1. La(001) on CeO2(111) (fluorite structure): r²SCAN+rVV10 with HSE06 band edges n-type Schottky barrier 0.59 eV
2. B2Hf2O7 in contact with GaN: DFT-r2SCAN (remark: a learned potential made the glass) gate insulator density ρ_ins 5.603 g cm⁻³, ε∞ of the gate dielectric 3.046
3. P6/mmm La10Si8O3(10-10) on Pnma GeSe(100): r²SCAN+rVV10 with HSE06 band edges (remark: this method failed a lab check: a barrier's change between two metals on one substrate) n-type Schottky barrier 0.50 eV, p-type Schottky barrier 0.83 eV
4. orthorhombic TiSi (001) deposited on tetragonal InGaSb2 (100) [zincblende (110)]: r²SCAN+rVV10 shortest nearest-neighbor distance across the interface 2.67 Å, interface dipole Δ -0.22 eV
5. TiAl–F-terminated diamond (111) interface: r²SCAN with HSE06 band edges (remark: this method failed its lab check) n-type Schottky barrier 0.74 eV, p-type Schottky barrier 4.56 eV
6. AlF3 (01−12) (rhombohedral trifluoride type)–CuZn (110) interface: r²SCAN+rVV10 film–substrate separation 2.23 Å
7. Sb-for-N substitution at the Pt/GaN interface, Pt(311) on GaN(10-10), 0.67×10¹⁴ per cm²: DFT-r2SCAN (remark: a nearly equal site gives another shift; an idealized interface; this method failed its lab check on Si and Ge) impurity segregation energy (interface minus bulk GaN) -6.30 eV, electron Schottky barrier height shift, doped minus undoped -0.36 eV
8. monoclinic NbSb2 (20-1) on a rhombohedral InGaZnO4 (11-20) substrate: r²SCAN+rVV10 with HSE06 band edges (remark: this method failed a lab check: a barrier's change between two metals on one substrate) n-type Schottky barrier 0.26 eV, p-type Schottky barrier 2.72 eV
9. amorphous SiO2/largely crystalline HfO2 with a layer of Bi oxide at 3.6×10¹⁴ cations/cm²: DFT-r2SCAN (remark: a learned potential made the glass; this method failed its lab check) ΔVt -0.483 V, thickness gain 1.604 Å, energy per cation with respect to the bulk crystalline oxide -0.541 eV
10. film of cubic ZrO2 (110) on tetragonal AlGaAs2 (100) [zincblende (110)]: r²SCAN+rVV10 with HSE06 band edges valence-band offset (ZrO2 minus AlGaAs2) -3.58 eV, conduction-band offset (ZrO2 minus AlGaAs2) -0.34 eV
11. Na as an interstitial at the interface of Ge on Si(110), 1.59×10¹⁴ per cm²: DFT-HSE06 E(interstitial in Si interior) − E(main interface site) 0.35 eV, energy at an interstitial site in the interface with respect to the main interfacial site 0.00 eV, E(interstitial in Ge interior) − E(main interface site) -0.02 eV
12. Co substituting for Mo at the MoSi2(110)/Si(111) interface, 1.95×10¹⁴ per cm²: DFT-r2SCAN (remark: the contact is strongly strained; an idealized interface; this method failed its lab check) impurity segregation energy (interface minus bulk MoSi2) -1.20 eV
13. YAs–AlGaAs2 (110) interface: r²SCAN with HSE06 band edges (remark: this method failed a lab check: a barrier's change between two contacts on one III–V crystal; this method failed a lab check: a barrier's change between two nitrides or other such compounds on Si or Ge) n-type Schottky barrier 1.16 eV, p-type Schottky barrier 0.58 eV
14. CaZrO3 (001) (orthorhombic perovskite type)–Rh (001) interface: r²SCAN+rVV10 (remark: this method failed a lab check: a work of adhesion's change between two substrates) ideal work of separation (W_sep) 1.70 J m⁻², work of adhesion Wad (at most 2γ_metal) 1.70 J m⁻², contact angle θ 117 °
15. cubic ZrO2 (110) (distorted by relaxation) deposited on cubic Nb (110): r²SCAN+rVV10 (remark: it rests on a soft mode; an idealized interface; this method failed its lab check) ion-relaxed inverse interfacial capacitance Ci⁻¹ 0.4 m²/F, added EOT (electronic + ionic response) 0.1 Å
16. amorphous ZrO2 on monolayer MoS2: r²SCAN with hybrid band edges (remark: a learned potential made the glass; this method failed its lab check) electron barrier height 1.768 eV, hole barrier height 1.591 eV